Calculated properties

RhSb2Se8 in No. 2; PBEsol; average bond length from Sb to its 6 closest atoms 2.893 Å
Ta6NbSbN8O8 in No. 1; r²SCAN; average bond length from Sb to its 6 closest atoms 2.036 Å
In6As2Sb3P in Cm; PBE; average bond length from Sb to its 6 closest atoms 3.069 Å; average bond length from P to its 6 closest atoms 2.898 Å
Sn3Sb2As in No. 71; PBE; average bond length from Sb to its 6 closest atoms 3.080 Å